ordered Ga0.875Al0.125As (F-43m), interstitial chlorine atom, an ordered alloy
functional: r2SCAN
nearest-neighbour Cl–Al distance, charge state +1: 2.18 angstrom
nearest-neighbour Cl–Al distance, charge state -1: 2.27 angstrom